## chlorine-covered silicon (111) surface, reaction H2(g) + Cl* → H* + HCl(g) (exchange with a surface group; the two bonds swap partners) at a surface Si atom, periodic surface cell, 1.15 nm²
transition-state theory on HSE06-D3(BJ)//r2SCAN+rVV10 with a ωB97M-V cluster correction results
remark: not checked against measurements; a higher saddle may lie on the way
log10 of the reaction rate per free site in s⁻¹ from the gas at 1 Torr and 400 °C: -14.5
log10 of the reaction rate per free site in s⁻¹ from the gas at 1 Torr and 600 °C: -10.2
log10 of the reaction rate per free site in s⁻¹ from the gas at 1 Torr and 800 °C: -7.5
log10 of the reaction rate per free site in s⁻¹ from the gas at 1 Torr and 1000 °C: -5.7

## a-SiO2 with 2.1 OSiMe3/nm² and 2.1 OH/nm², etch step (*O)3Si(OH) + HF(g) → (*O)3SiF + H2O(g) (HF replacing OH), initial coordination shell of the reacting Si: 4 O at 1.60, 1.61, 1.62 and 1.65 Å, scissile bond 1.62 Å, supercell area 1.45 nm²
transition-state theory on r2SCAN+rVV10 results
remark: this method missed its lab check on barriers; one patch of a glass that a learned potential made; one site of one small amorphous model
log10 of the reaction rate per free site in s⁻¹ from the gas phase at 1 Torr and 25 °C: -7.2
log10 of the reaction rate per free site in s⁻¹ from the gas phase at 1 Torr and 250 °C: -3.2
log10 of the reaction rate per free site in s⁻¹ from the gas phase at 1 Torr and 600 °C: -1.0
log₁₀[k(25 °C)/s⁻¹] for reaction from the adsorbed complex: -6.0
log₁₀[k(250 °C)/s⁻¹] for reaction from the adsorbed complex: 1.7
log₁₀[k(600 °C)/s⁻¹] for reaction from the adsorbed complex: 5.8

## clean Si0.75Ge0.25(001)-2×1, strained to the lattice of Si (−1.0%), reaction AsH3(g) → AsH2* + H* (dissociative adsorption) at the two atoms of one dimer (bare Si and bare Si), 2.36 nm² cell
transition-state theory on RPBE//r2SCAN+rVV10 results
remark: r2SCAN+rVV10 missed its lab check on barriers; one random arrangement of the alloy
log10 of the reaction rate per free site in s⁻¹ from the gas at 1 Torr and 400 °C: 0.6
log10 of the reaction rate per free site in s⁻¹ from the gas at 1 Torr and 600 °C: 1.1
log10 of the reaction rate per free site in s⁻¹ from the gas at 1 Torr and 800 °C: 1.4
log10 of the reaction rate per free site in s⁻¹ from the gas at 1 Torr and 1000 °C: 1.7
lg(k/s⁻¹), adsorbed state → TS, at 400 °C: 8.6
lg(k/s⁻¹), adsorbed state → TS, at 600 °C: 9.6

## clean Si(001)-2x1, reaction SiH2Cl2(g) → SiHCl2* + H* (dissociative adsorption; SiHCl2 goes to the Ge atom and H to the Si atom) at neighbouring atoms of two dimers in one row (bare Si and bare Ge), periodic surface cell, 2.36 nm²
transition-state theory on HSE06-D3(BJ)//r2SCAN+rVV10 results
remark: r2SCAN+rVV10 missed its lab check on barriers; the path was followed in a higher electronic state
log10 of the reaction rate per free site in s⁻¹ from the gas at 1 Torr and 400 °C: 1.9
log10 of the reaction rate per free site in s⁻¹ from the gas at 1 Torr and 600 °C: 1.8
log10 of the reaction rate per free site in s⁻¹ from the gas at 1 Torr and 800 °C: 1.8
log10 of the reaction rate per free site in s⁻¹ from the gas at 1 Torr and 1000 °C: 1.8
lg(k/s⁻¹), adsorbed state → TS, at 400 °C: 8.6
lg(k/s⁻¹), adsorbed state → TS, at 600 °C: 9.3

## β-Si3N4(0001) with 6.0 NH2 and 6.0 NH per nm², etch step (*N)2(*NH)Si(OCH3) + HF(g) → (*N)2(*NH)SiF + CH3OH(g) (HF replacing OCH3), 1.50 nm² cell
transition-state theory on r2SCAN+rVV10 results
remark: this method missed its lab check on barriers
log10 of the reaction rate per free site in s⁻¹ from the gas phase at 1 Torr and 250 °C: -9.2
log10 of the reaction rate per free site in s⁻¹ from the gas phase at 1 Torr and 600 °C: -4.5
log₁₀[k(25 °C)/s⁻¹] for reaction from the adsorbed complex: -19.1
log₁₀[k(250 °C)/s⁻¹] for reaction from the adsorbed complex: -5.6
log₁₀[k(600 °C)/s⁻¹] for reaction from the adsorbed complex: 1.6

## clean Ge(001)-2x1, reaction Si2H6(g) → Si2H5* + H* (dissociative adsorption; Si2H5 goes to the Ge atom and H to the Ga atom) at the two atoms of one dimer (bare Ge and bare Ga), periodic surface cell, 2.56 nm²
transition-state theory on rev-vdW-DF2//r2SCAN+rVV10 results
remark: r2SCAN+rVV10 missed its lab check on barriers
log10 of the reaction rate per free site in s⁻¹ from the gas at 1 Torr and 300 °C: -0.8
log10 of the reaction rate per free site in s⁻¹ from the gas at 1 Torr and 400 °C: -0.4
log10 of the reaction rate per free site in s⁻¹ from the gas at 1 Torr and 500 °C: 0.0
lg(k/s⁻¹), adsorbed state → TS, at 300 °C: 6.1
lg(k/s⁻¹), adsorbed state → TS, at 400 °C: 7.0
lg(k/s⁻¹), adsorbed state → TS, at 500 °C: 7.7

## clean (0001) facet of α-Al2O3, etch step CHF3(g) → CF2 (near the surface, with no covalent bond to it) + F (on 1 Al) + H (on 1 O) (CHF3 breaking its C-F bond), 1.37 nm^2 surface supercell
transition-state theory on rev-vdW-DF2//r2SCAN+rVV10 results
remark: not checked against measurements
log10 of the reaction rate per free site (s⁻¹) from the gas at 1 Torr and 250 °C: 3.5
log10 of the reaction rate per free site (s⁻¹) from the gas at 1 Torr and 600 °C: 3.0
log10 of the rate coefficient in s⁻¹ for crossing the activation barrier from the adsorbed state, 25 °C: 5.6
log10 of the rate coefficient in s⁻¹ for crossing the activation barrier from the adsorbed state, 250 °C: 8.6
log10 of the rate coefficient in s⁻¹ for crossing the activation barrier from the adsorbed state, 600 °C: 10.3

## TiN(111), with a full layer of NH in the places of the next N, reaction N-H* + MoO2Cl2 → N-MoO2Cl* + HCl (first ligand exchange), periodic surface cell, 0.93 nm²
transition-state theory on r2SCAN+rVV10 results
remark: this method missed its lab check on barriers; a lower path may exist; other bonds change too; the path was followed in a higher electronic state
log10 of the reaction rate per free site in s⁻¹ from the gas at 1 Torr and 300 °C: -0.1
log10 of the reaction rate per free site in s⁻¹ from the gas at 1 Torr and 400 °C: 0.0
lg(k/s⁻¹), adsorbed state → TS, at 100 °C: -3.7
lg(k/s⁻¹), adsorbed state → TS, at 200 °C: -0.5
lg(k/s⁻¹), adsorbed state → TS, at 300 °C: 1.6
lg(k/s⁻¹), adsorbed state → TS, at 400 °C: 3.0

## hydroxylated rutile SnO2(110) with 4.7 on-top OH and 4.7 bridging OH per square nanometre, reaction O-H* + GaMe3 → O-GaMe2* + CH4 (first ligand exchange), periodic surface cell, 1.29 nm²
transition-state theory on r2SCAN+rVV10 results
remark: this method missed its lab check on barriers; a higher saddle may lie on the way; sensitive to the slab's thickness
log10 of the reaction rate per free site in s⁻¹ from the gas at 1 Torr and 200 °C: 4.4
log10 of the reaction rate per free site in s⁻¹ from the gas at 1 Torr and 300 °C: 3.6
log10 of the reaction rate per free site in s⁻¹ from the gas at 1 Torr and 400 °C: 3.1
lg(k/s⁻¹), adsorbed state → TS, at 100 °C: 7.7
lg(k/s⁻¹), adsorbed state → TS, at 200 °C: 8.7
lg(k/s⁻¹), adsorbed state → TS, at 300 °C: 9.4

## hydroxylated m-HfO2(001) with 7.6 bridging OH groups per nm², reaction O-Hf(NEtMe)3* + H2O → O-Hf(NEtMe)2(OH)* + HNEtMe (co-reactant's ligand exchange; following O-H* + Hf(NEtMe)4 → O-Hf(NEtMe)3* + HNEtMe; the grafted Hf is bonded to two O and one OH of the surface), periodic surface cell, 1.06 nm²
transition-state theory on RPBE//r2SCAN+rVV10 results
remark: r2SCAN+rVV10 missed its lab check on barriers; a higher saddle may lie on the way; the barrier may be largely the molecule's release from another site
log10 of the reaction rate per free site in s⁻¹ from the gas at 1 Torr and 100 °C: -12.4
log10 of the reaction rate per free site in s⁻¹ from the gas at 1 Torr and 200 °C: -9.4
log10 of the reaction rate per free site in s⁻¹ from the gas at 1 Torr and 300 °C: -7.4
log10 of the reaction rate per free site in s⁻¹ from the gas at 1 Torr and 400 °C: -6.0
lg(k/s⁻¹), adsorbed state → TS, at 100 °C: -4.0
lg(k/s⁻¹), adsorbed state → TS, at 200 °C: -0.5

## otherwise H-terminated 4H-SiC(0001) with bilayer steps, reaction SiH3CH3(g) → SiH2CH3* + H* (dissociative adsorption; SiH2CH3 goes to the C atom and H to the Si atom) at an atom of a step's edge and a top atom bonded to it (bare C and bare Si), periodic surface cell, 2.62 nm²
transition-state theory on r2SCAN+rVV10 results
remark: this method missed its lab check on barriers
log10 of the reaction rate per free site in s⁻¹ from the gas at 1 Torr and 1100 °C: 2.6
log10 of the reaction rate per free site in s⁻¹ from the gas at 1 Torr and 1350 °C: 2.5
log10 of the reaction rate per free site in s⁻¹ from the gas at 1 Torr and 1600 °C: 2.5
lg(k/s⁻¹), adsorbed state → TS, at 1100 °C: 10.8
lg(k/s⁻¹), adsorbed state → TS, at 1350 °C: 10.9
lg(k/s⁻¹), adsorbed state → TS, at 1600 °C: 11.1

## clean Ge(001)-2x1, reaction NH3(g) → NH2* + H* (dissociative adsorption) at the two atoms of one dimer (bare Ge and bare Ge), periodic surface cell, 2.56 nm²
transition-state theory on HSE06-D3(BJ)//r2SCAN+rVV10 results
remark: r2SCAN+rVV10 missed its lab check on barriers
log10 of the reaction rate per free site in s⁻¹ from the gas at 1 Torr and 300 °C: 0.2
log10 of the reaction rate per free site in s⁻¹ from the gas at 1 Torr and 400 °C: 0.5
log10 of the reaction rate per free site in s⁻¹ from the gas at 1 Torr and 500 °C: 0.7
lg(k/s⁻¹), adsorbed state → TS, at 300 °C: 0.9
lg(k/s⁻¹), adsorbed state → TS, at 400 °C: 2.5
lg(k/s⁻¹), adsorbed state → TS, at 500 °C: 3.8

## H/Ge(001)-(2×1), H-covered everywhere but the reaction site, reaction SiH4(g) → SiH3* + H* (dissociative adsorption; SiH3 goes to the Ge atom and H to the Sn atom) at the two atoms of one dimer (bare Ge and bare Sn), periodic surface cell, 2.56 nm²
transition-state theory on r2SCAN+rVV10 results
remark: this method missed its lab check on barriers
log10 of the reaction rate per free site in s⁻¹ from the gas at 1 Torr and 300 °C: -6.9
log10 of the reaction rate per free site in s⁻¹ from the gas at 1 Torr and 400 °C: -5.5
log10 of the reaction rate per free site in s⁻¹ from the gas at 1 Torr and 500 °C: -4.3
lg(k/s⁻¹), adsorbed state → TS, at 300 °C: -0.2
lg(k/s⁻¹), adsorbed state → TS, at 400 °C: 1.6
lg(k/s⁻¹), adsorbed state → TS, at 500 °C: 2.9

## (10-10)-oriented AlN with one Al–NH2 bond per surface Al and one N–H bond per surface N, etch step *Al + *NH2 + HF(g) → *Al-F + NH3(g) (HF turning NH2 into NH3), supercell cross-section 0.93 nm²
transition-state theory on RPBE//r2SCAN+rVV10 results
remark: not checked against measurements; a higher saddle may lie on the way; the saddle covers only a later part of the step
log10 of the reaction rate per free site in s⁻¹ from the gas phase at 1 Torr and 250 °C: 1.5
log10 of the reaction rate per free site in s⁻¹ from the gas phase at 1 Torr and 600 °C: 1.7
log₁₀[k(25 °C)/s⁻¹] for crossing the barrier from the path's starting point: 1.5
log₁₀[k(250 °C)/s⁻¹] for crossing the barrier from the path's starting point: 6.3
log₁₀[k(600 °C)/s⁻¹] for crossing the barrier from the path's starting point: 8.9

## adsorbate-free rutile-type TiO2(110), etch step Cl2(g) → Cl (on 1 O) + Cl (on 1 Ti) (Cl2 breaking its Cl-Cl bond), 1.15 nm^2 surface supercell
transition-state theory on HSE06-D3(BJ)//r2SCAN+rVV10 results
remark: not checked against measurements; sensitive to the slab's thickness
log10 of the reaction rate per free site (s⁻¹) from the gas at 1 Torr and 25 °C: -3.0
log10 of the reaction rate per free site (s⁻¹) from the gas at 1 Torr and 250 °C: -1.0
log10 of the reaction rate per free site (s⁻¹) from the gas at 1 Torr and 600 °C: 0.3
log10 of the rate coefficient in s⁻¹ for crossing the activation barrier from the adsorbed state, 25 °C: -2.5
log10 of the rate coefficient in s⁻¹ for crossing the activation barrier from the adsorbed state, 250 °C: 3.5
log10 of the rate coefficient in s⁻¹ for crossing the activation barrier from the adsorbed state, 600 °C: 6.8

## clean Si(001)-2×1, with one P atom just under the site, reaction Si2H6(g) → Si2H5* + H* (dissociative adsorption) at the two atoms of one dimer (bare Si and bare Si), 2.36 nm² cell
transition-state theory on RPBE//r2SCAN+rVV10 results
remark: r2SCAN+rVV10 missed its lab check on barriers
log10 of the reaction rate per free site in s⁻¹ from the gas at 1 Torr and 400 °C: -1.6
log10 of the reaction rate per free site in s⁻¹ from the gas at 1 Torr and 600 °C: -0.7
log10 of the reaction rate per free site in s⁻¹ from the gas at 1 Torr and 800 °C: -0.1
log10 of the reaction rate per free site in s⁻¹ from the gas at 1 Torr and 1000 °C: 0.4